First-principles data

When SrAgCsBr4 (No. 11) is calculated with r2SCAN+rVV10 shifted to the HSE06 gap, the index of refraction for b-polarized light (589 nm) is 1.82, the 589 nm refractive index along an indicatrix axis inclined at 40° to a is 1.84 and the refractive index at 589 nm at 19° to the c axis is 1.87.
We ran r²SCAN on Mn3Se2S2 (No. 2) and found that its bulk resistivity times mean free path along the axis where the product is largest is 201 ×10⁻¹⁶ Ω m².
When Sr3CaH4Br4 (P4mm) is calculated with r2SCAN+rVV10, the splitting of the top two valence bands is 0.23 eV.
When Pd9Mg2Ca (No. 123) is calculated with r²SCAN, the reflectivity at 450 nm is 55 %, the reflectivity at 550 nm is 56 %, the reflectivity at 633 nm is 54 % and the reflectivity at 650 nm is 55 %.